Calculated properties

## a-InGaZnO₄ (6.9 OH/nm²), surface Ga atom (bonded to 4 O, and to N of the adsorbate; 2.6 Å below the adsorbate-free surface's top heavy atom) beside intact adsorbed N2H4, adsorption density 0.86 nm⁻²
HSE06 ΔSCF on r2SCAN+rVV10 geometries results
remark: its lab check passed, but had no case like this; one small patch, and a learned potential made the glass; the surface is metastable, as it has a lower form; its calibration, in a metal, may not carry over
Ga 2p3/2 BE (vs. E_vac of the adsorbate-free surface, one-point calibration to experiment): 1122.15 eV